1. the reaction SiH4* → SiH3* + H* on Mo(110) precovered with 2.9 (CH3)3CN per nm², 1.75 nm² cell: rev-vdW-DF2 (remark: this method missed its lab check on clean surfaces' barriers) transition-state energy relative to the gas-phase reactant -2.12 eV
2. reaction Ru(EtCp)(dmpd)* → Ru(CH3C(CH)CHC(CH2)CH3)(EtCp)* + H* on Ru(0001) precovered with 5.0 O per nm², 1.59 nm² cell, dmpd: 2,4-dimethylpentadienyl: RPBE//rev-vdW-DF2 (remark: any barrier to entering the layer is left out) transition-state energy relative to the gas-phase reactant 1.79 eV
3. the reaction Al(CH3)3* → Al(CH3)2* + CH3* on Al-terminated θ-CuAl2(001) precovered with 1.6 acac per nm², 1.83 nm² cell, acac: acetylacetonate: rev-vdW-DF2 (remark: this method missed its lab check on clean surfaces' barriers) transition-state energy relative to the gas-phase reactant -0.70 eV
4. surface reaction O₃_ads → O₂_ads + O_ads on Rh(111) with 9.9 × 10¹⁴ cm⁻² of preadsorbed O, 1.01 nm² of surface per periodic cell: optB88-vdW//rev-vdW-DF2 (remark: the same calculation in rev-vdW-DF2 missed its lab check on clean surfaces' barriers; the saddle has no imaginary mode on a rigid slab; the layer rearranges into a higher form than its reference, and a lower one may exist; the search may have missed a lower arrangement of the layer) transition-state energy relative to the gas-phase reactant -1.12 eV
5. elementary step *AlH₂(Me-amd) → *AlH₂ + *Me-amd on Ir(111), Me-amd: N,N'-dimethylacetamidinate: r²SCAN+rVV10//rev-vdW-DF2 (remark: the same calculation in rev-vdW-DF2 missed its lab check) transition-state energy relative to the gas-phase reactant -4.13 eV
6. reaction Ni(iPr-amd)2* → Ni(CH3CH(CH2)NC(CH3)NCH(CH3)CH3)(iPr-amd)* + H* on Al/Ni-terminated NiAl(110) precovered with 2.4 CH3 per nm², 1.64 nm² cell, iPr-amd: N,N'-diisopropylacetamidinate: optB88-vdW//rev-vdW-DF2 (remark: the same calculation in rev-vdW-DF2 missed its lab check on clean surfaces' barriers; any barrier to entering the layer is left out) transition-state energy relative to the gas-phase reactant -0.59 eV
7. dissociation of adsorbed SiF₃N(CH₃)₂ into adsorbed SiF₂N(CH₃)₂ and F on Mo/Si-terminated tetragonal MoSi₂(110): RPBE//rev-vdW-DF2 (remark: DFT didn't follow the whole path) transition-state energy relative to the gas-phase reactant 1.00 eV
8. the reaction Nb(N(CH3)2)5* → Nb(CH3NCH2)(N(CH3)2)4* + H* on Si-terminated NbSi2(10-12): RPBE//rev-vdW-DF2 (remark: the top lies below the separated reactants or products) transition-state energy relative to the gas-phase reactant 0.54 eV
9. hydrogen transfer to the surface (SiH₂Cl₂* → SiHCl₂* + H*) on Si-terminated C54-TiSi₂(111) with an initial Br adatom density of 8.8 nm⁻², 1.36 nm² of surface per periodic cell: RPBE//rev-vdW-DF2 (remark: the layer has a lower arrangement that the search missed; the surface itself rearranges; counts from the reactant's rearranged layer; the top may be too high, as its layer is in a higher form than the reactant's; the search may have missed a lower arrangement of the layer; may include a further rebuilding of the surface; the layer is metastable) transition-state energy relative to the gas-phase reactant 3.02 eV